Computed values

A La-on-Sr substitution in SrSiO3 [Pm-3m, no. 221] (1 in 8) was studied in r2SCAN (remark: doubtful), where its total spin moment ms of the cell equals 0.407 μB and its maximum spin magnetic moment on a single atom equals 0.025 μB.

Co substituting for Mg in MgO2 [Pa-3] (1 in 16) was studied in LDA+U, where its total spin moment ms of the cell equals 3 μB and its maximum spin magnetic moment on a single atom equals 2.661 μB.

Within r2SCAN+D3(BJ)-ATM, a Cs-on-Ba substitution in rock salt BaO [Fm-3m, no. 225] (1 in 27) is found to have a total spin moment ms of the cell of 0.942 μB and a maximum spin magnetic moment on a single atom of 0.161 μB.

Within r2SCAN, a Pb-on-In substitution in In2MnZr2S6 [C2/m, no. 12] (1 in 6) (remark: not the ground state) is found to have a total spin moment ms of the cell of 14.01 μB and a maximum spin magnetic moment on a single atom of 4.402 μB.

An As-on-S substitution in CoAl2S4 [I41/amd, no. 141] (1 in 16) was studied in PBEsol (remark: not the ground state; doubtful: it relaxed to a cell whose proportions differ from the given one's by over 8%), where its total spin moment ms of the cell equals 10.22 μB and its maximum spin magnetic moment on a single atom equals 2.069 μB.

A Lu-on-W substitution in 2H-WSe2 (1 in 8) was studied in r2SCAN+D3(BJ) (remark: doubtful: the moment doesn't fit the electron count, so bands are partly filled on this k-mesh), where its total spin moment ms of the cell equals 2.805 μB and its maximum spin magnetic moment on a single atom equals 0.511 μB.

A Ge-on-Bi substitution in demicheleite-(Cl) (BiSCl) (1 in 8) was studied in r2SCAN+D3(BJ), where its total spin moment ms of the cell equals 0.998 μB and its maximum spin magnetic moment on a single atom equals 0.282 μB.

Within r2SCAN+D3(BJ), a Cs-on-Ba substitution in cubic BaF2 [Fm-3m, no. 225] (1 in 8) is found to have a total spin moment ms of the cell of 1 μB and a maximum spin magnetic moment on a single atom of 0.081 μB.

Within PBEsol, the neutral Ti self-interstitial in Ti2Pd2InSb [Fdd2, no. 43] (24-atom cell) (remark: doubtful: the moment doesn't fit the electron count, so bands are partly filled on this k-mesh) is found to have a total spin moment ms of the cell of 3.365 μB and a maximum spin magnetic moment on a single atom of 1.218 μB.

Within LDA, a Zr-on-Bi substitution in Ca2BiAsO6 [Cmc21, no. 36] (1 in 4) is found to have a total spin moment ms of the cell of 1 μB and a maximum spin magnetic moment on a single atom of 0.324 μB.

Within HLE16, a neutral Al-site vacancy (site 2 of 3) in ordered In0.4Al0.6N [R3m, no. 160] (40-atom cell) is found to have a total spin moment ms of the cell of 2.975 μB and a maximum spin magnetic moment on a single atom of 0.609 μB.

Within optPBE-vdW, a Cl-on-O substitution (site 3 of 3) in GeS2O8 [C2/m, no. 12] (1 in 24) is found to have a total spin moment ms of the cell of 1 μB and a maximum spin magnetic moment on a single atom of 0.361 μB.

An Au-on-Mg substitution in MgCN2 [P63/mmc, no. 194] (1 in 18) was studied in optB86b-vdW, where its total spin moment ms of the cell equals 0.998 μB and its maximum spin magnetic moment on a single atom equals 0.384 μB.

A Ti-on-Sc substitution in Sc2In2GaN5 [Immm, no. 71] (1 in 6) was studied in r2SCAN, where its total spin moment ms of the cell equals 0.958 μB and its maximum spin magnetic moment on a single atom equals 0.512 μB.

An Al-on-W substitution in 2H-WTe2 [P63/mmc, no. 194] (1 in 8) was studied in rVV10 (remark: doubtful: the moment doesn't fit the electron count, so bands are partly filled on this k-mesh), where its total spin moment ms of the cell equals 0.694 μB and its maximum spin magnetic moment on a single atom equals 0.127 μB.

Within r2SCAN+rVV10, a Sn-on-Al substitution in CuAlSSe [Cc, no. 9] (1 in 10) is found to have a total spin moment ms of the cell of 1 μB and a maximum spin magnetic moment on a single atom of 0.158 μB.

Within vdW-DF2, a neutral As vacancy in PrFe4As12 [Im-3] (34-atom cell) (remark: doubtful) is found to have a total spin moment ms of the cell of 4.359 μB and a maximum spin magnetic moment on a single atom of 2.033 μB.

A neutral N-site vacancy (site 3 of 4) in KCN4HO5 [Cc, no. 9] (24-atom cell) was studied in LDA, where its total spin moment ms of the cell equals 1 μB and its maximum spin magnetic moment on a single atom equals 0.384 μB.

A Mn-on-Zn substitution in ordered Cd0.5Zn0.5Te [P-4m2, no. 115] (1 in 8) was studied in r2SCAN+rVV10, where its total spin moment ms of the cell equals 5 μB and its maximum spin magnetic moment on a single atom equals 4.487 μB.

Within r2SCAN+rVV10, a Cd-on-In substitution (site 2 of 2) in TlIn4I5 [C2/m, no. 12] (1 in 12) is found to have a total spin moment ms of the cell of 1 μB and a maximum spin magnetic moment on a single atom of 0.447 μB.

A P-on-O substitution (next to 2 Ca and 4 Sr) in ordered Sr0.5Ca0.5O [P4/mmm, no. 123] (1 in 16) was studied in r2SCAN+D3(BJ)-ATM, where its total spin moment ms of the cell equals 1 μB and its maximum spin magnetic moment on a single atom equals 0.559 μB.

Within MN15-L, a P-on-O substitution (2-fold site) in InVO4-V (12.5% P) is found to have a total spin moment ms of the cell of 1 μB and a maximum spin magnetic moment on a single atom of 1.050 μB.

An Ir-on-Ru substitution in SrRu2O6 [P-31m, no. 162] (1 in 6) was studied in r2SCAN (remark: doubtful), where its total spin moment ms of the cell equals 1 μB and its maximum spin magnetic moment on a single atom equals 1.571 μB.

Within PBEsol, a Mn-on-Cu substitution (site 2 of 2) in Y2Cu2Te [P-6m2, no. 187] (5.56% Mn) (remark: doubtful) is found to have a total spin moment ms of the cell of 2.549 μB.

A neutral W-site vacancy (site 2 of 2) in W2TiVO8 [Pmm2, no. 25] (24-atom cell) was studied in HSE06, where its total spin moment ms of the cell equals 4 μB and its maximum spin magnetic moment on a single atom equals 0.784 μB.

An As-on-S substitution (site 3 of 3) in Y3CuGeS7 [P63, no. 173] (1 in 14) was studied in PBEsol (remark: doubtful), where its total spin moment ms of the cell equals 0.331 μB and its maximum spin magnetic moment on a single atom equals 0.070 μB.

Within r2SCAN, an Ir-on-Hg substitution in zinc blende HgSe (1 in 16) (remark: doubtful: the moment doesn't fit the electron count, so bands are partly filled on this k-mesh) is found to have a total spin moment ms of the cell of 2.037 μB and a maximum spin magnetic moment on a single atom of 1.011 μB.

Within r2SCAN, substitutional Te in Si (1 in 54) (remark: doubtful: the moment doesn't fit the electron count, so bands are partly filled on this k-mesh) is found to have a total spin moment ms of the cell of 1.313 μB and a maximum spin magnetic moment on a single atom of 0.045 μB.

A N-on-S substitution in MoSTe [P63mc, no. 186] (1 in 8) was studied in rev-vdW-DF2 (remark: doubtful: the moment doesn't fit the electron count, so bands are partly filled on this k-mesh), where its total spin moment ms of the cell equals 0.559 μB and its maximum spin magnetic moment on a single atom equals 0.101 μB.

A Ru-on-Sn substitution in stannite Cu2HgSnTe4 (1 in 4) was studied in r2SCAN, where its total spin moment ms of the cell equals 0.000 μB and its maximum spin magnetic moment on a single atom equals 0.000 μB.

Within r2SCAN, a Bi-on-Ni substitution in monoclinic NiWO4 (1 in 4) (remark: not the ground state) is found to have a total spin moment ms of the cell of 5 μB and a maximum spin magnetic moment on a single atom of 1.608 μB.

A Sn-on-P substitution (next to 4 Al) in In2Al3P3As2 [Cm, no. 8] (11.1% Sn) was studied in LDA (remark: doubtful), where its total spin moment ms of the cell equals 0.378 μB and its maximum spin magnetic moment on a single atom equals 0.112 μB.